SnMoS4 (Cm) was studied in LDA, where its density of states within about 0.2 eV of the Fermi level equals 0.325 states/eV per atom. Within r²SCAN, barium zinc fluoride (BaZnF4) (Cmc21) (uniaxially strained by +1% along [100]) (remark: without LO-TO splitting) is found to have a top optical phonon of 491 cm-1. Within MEAM (force field), 2H-SiC (P63mc) (started as wurtzite) is found to have a shear modulus (Hill average) of 145.4 GPa, a Young's modulus (Hill average) of 360.2 GPa, an elastic constant C11 of 471.5 GPa, an elastic constant C12 of 219.8 GPa, an elastic constant C13 of 2.05 GPa and an elastic constant C33 of 672.7 GPa. Experimentally, SiC (phase not stated) has a shear modulus of 187 GPa (ceramic) and a Young's modulus of 450 GPa (approximate). MnAgAl4 (I4/mmm) was studied in SevenNet-0 (machine-learned potential), where its volume equals 17.0 Å³/atom.